Within r²SCAN+rVV10, the reaction Al(CH3)3(g) → Al(CH3)2* + CH3* (dissociative adsorption) at the two atoms of one dimer (bare Si and bare Si) on otherwise H-terminated Si(001)-(2×1) (lateral cell size 2.36 nm²) is found to have a zero-point correction to the adsorption energy before reaction of 0.02 eV and a zero-point correction to the reaction energy (from the separated reactants to the product) of 0.08 eV.